1. Al3NiCoRh (space group P3m1), indium-for-aluminum substitution (In_{Al}) (next to 6 Al, 3 Co, 2 Ni and 3 Rh), 11.1% In substitution: PBEsol average DOS within approximately ±0.4 eV of the Fermi level 0.568 states/eV per atom, spin polarization near the Fermi level -0.18 %, net μ_spin per cell 1.83 μ_B, maximum local spin moment 0.402 μ_B